DFT results

crystal; symmetry; functional; remark; magnetic moment per atom [μ_B/atom]
CsHf10CoZn3Bi4; P4mm; DFT-r2SCAN; -; 0.00
monoclinic Ta6Ir5Pt2Sn4Sb3; C2; DFT-r2SCAN; -; 0.00
Cs2Ni33Ge15; P-3m1; r²SCAN+rVV10; the magnetic order is undecided; 0.02
Y3SnN; P63/mmc; DFT-r2SCAN; -; 0.28
cubic La2Te2O7; Fd-3m; r²SCAN+rVV10; -; 0.00
Zn3SiP2Br4; P-4m2; r²SCAN+rVV10; -; 0.00
Ta4WC4; Pnma; DFT-r2SCAN; -; 0.00
triclinic Ag7HgMnGa7O8S8; P1; r²SCANh; the magnetic order is undecided; 0.16